Computed values

rev-vdW-DF2 predicts that a neutral Pd vacancy in CaPd2Sn (P63/mmc) (32-atom cell) has an electronic density of states near the Fermi level (within about 0.4 eV) of 0.512 states/eV per atom.
PBEsol gives the Sc-Hf-Ir compound Sc2HfIr3 (#123) a bulk modulus B of 184 GPa.
r²SCAN gives the (110) face of Hf-Fe-Cu compound Hf3Fe2Cu (#123) (4.4 Å film) a mean distance to the closest neighbouring atom of 2.491 Å, a z_max − z_min of the slab's atomic positions of 2.233 Å and a minimum nearest-neighbour distance of 2.444 Å.
r2SCAN+rVV10 gives a Ge atom occupying a Ga lattice site (site 1 of 2) in CaGa4O7 (calcium gallium oxide) (#15) (1 in 8) (remark: doubtful: it includes the strain energy of another functional's geometry) a ΔE_sub of 2.47 eV.
r²SCAN predicts that the Hf-Zr-Ga compound HfZr2Ga2 (#127) has a cell length a of 7.266 Å, a c lattice constant of 3.725 Å, a mass density of 8.450 g cm⁻³, a mean distance to the closest neighbouring atom of 2.706 Å and a minimum nearest-neighbour distance of 2.553 Å.
HSE06 predicts that a Zr atom occupying a Ti lattice site in TiPt5P (titanium platinum phosphide) (#123) (1 in 4) has an electronic density of states near the Fermi level (within about 0.4 eV) of 0.380 states/eV per atom.
r2SCAN+D3(BJ)-ATM predicts that ordered ZrAuAl0.75Ga0.25 (#215) has a heat of formation of -0.65 eV atom⁻¹.
HSE06 gives Pb4SnS5 (lead tin sulfide) (#87) a volume of 26.2 Å³ per atom.